Crystal; Space group; System; Functional; Remark; Result; experiment
Mo12Ir2PtAl; Pmm2; neutral H interstitial, 32-atom cell, from the pure elements; DFT-LDA; doubtful: it includes the strain energy of another functional's geometry; E_f -0.2 eV; -
monoclinic Cr2Y2C3; C2/m; N incorporated on the C sublattice (3-fold site), 1-in-12 replacement; DFT-LDA; -; electronic DOS in a window of about ±0.4 eV centered on the Fermi energy 0.621 states/eV per atom; -
(110)-oriented tetragonal Ir4Ti4Zr5 surface; I4/m; 14.9 Å slab; r²SCAN; -; calculated energy gap 0.0 eV; -
(001)-oriented orthorhombic FeTlBr4 surface; Pnna; 10.1 Å slab; HISS; not the ground state; ionization potential (IP) 8.1 eV; -
orthorhombic RhNb; Pmma; -; r²SCAN; -; electronic DOS in a window of about ±0.4 eV centered on the Fermi energy 0.846 states/eV per atom; -
(101)-oriented tetragonal Ag4Au5Ge surface; P4/mmm; 11.4 Å slab; MS-B86bl; doubtful: it includes the strain energy of another functional's geometry; surface energy σ 0.9 J/m^2; -
orthorhombic Li2Na2K3RbTe4; Fmm2; -; r²SCAN; -; average electron effective mass 0.26 m0; -
monoclinic Ni5PtPdCo2; Cm; -; PBEsol+SOC; -; net magnetic moment μ 0.8 μB/atom; -
In4GaPSb4; Cm; (010) surface, 6.7 Å film; GGA-PBEsol; -; ionization potential (IP) 4.7 eV; -
1T-NbS2; P-3m1; Zn incorporated on the Nb sublattice, with 25% zinc; MVS; -; electronic DOS in a window of about ±0.4 eV centered on the Fermi energy 0.329 states/eV per atom; -
monoclinic TiS2; C2/m; sheet, thickness of 4 layers; r2SCAN+D3(BJ); -; ionization potential (IP) 6.0 eV; -
(001)-oriented monoclinic PdPt2Fe3 surface; P2/m; 13.0 Å slab; GGA-PBEsol; -; "electronic DOS in a window of about ±0.2 eV centered on the Fermi energy 0.835 states/eV per atom; spin polarisation of the electronic states near the Fermi level -53.61 %; largest single-site spin moment (m_max) 2.993 Bohr magnetons"; -
LiNbWO6; P-421m; (100) surface, 4.7 Å film; r2SCAN+rVV10; -; ionization potential (IP) 8.1 eV; -
zinc-blende GaN; F-43m; -; r²SCAN; -; calculated energy gap 2.1 eV; band gap 3.24 eV (zincblende, 300 K, direct)
(010)-oriented orthorhombic Al2MoTi surface; Imm2; 12.6 Å slab; r²SCAN; -; electronic DOS in a window of about ±0.2 eV centered on the Fermi energy 0.652 states/eV per atom; -
monoclinic Al3GaIn2Sb6; Pm; Si incorporated on the Sb sublattice (site 4 of 6), 1-in-24 replacement; PET-OMat-S (machine-learned potential); -; substitutional energy 0.7 eV; -
orthorhombic WSSe; Pmma; sheet, thickness of 2 layers; HSE12s; -; electron affinity χ 3.8 eV; -
triclinic CdSn5Te3Se3; P1; -; r²SCAN; doubtful: the cell and its end members may not have kept one structure; excess enthalpy over a mechanical mixture of C2/m Sn5CdSe6 and C2/m Sn5CdTe6 4.403 meV atom⁻¹; -
HfTiCu3; P4/nmm; (100) surface, 6.3 Å film; DFT-LDA; doubtful: it includes the strain energy of another functional's geometry; surface energy σ 2.7 J/m^2; -
tetragonal GaNi6Ta; P4/mmm; neutral Ni-on-Ga antisite, 32-site supercell, all Δμ = 0 relative to the elemental phases; GGA-PBEsol; -; E_f 1.8 eV; -
L12 PtFe3; Pm-3m; Bi incorporated on the Fe sublattice, 1-in-24 replacement; GGA-PBEsol; -; "electronic DOS in a window of about ±0.4 eV centered on the Fermi energy 1.150 states/eV per atom; spin polarisation of the electronic states near the Fermi level -26.13 %; total spin moment ms of the cell 60.82 Bohr magnetons; largest single-site spin moment (m_max) 2.777 Bohr magnetons"; -
(100)-oriented orthorhombic RhTa surface; Pmma; 20.4 Å slab; r2SCAN-L; -; vacuum work function 4.4 eV; -
triclinic Zn2Hg3Mg2Te7; P1; In incorporated on the Zn sublattice (site 1 of 2), 1-in-4 replacement; r²SCAN; doubtful; substitutional energy 0.8 eV; -
orthorhombic MoW6Ta5; Immm; neutral Ta-on-W antisite (next to 1 Mo and 7 Ta), 24-site supercell, all Δμ = 0 relative to the elemental phases; HSE; doubtful: it includes the strain energy of another functional's geometry; E_f 0.2 eV; -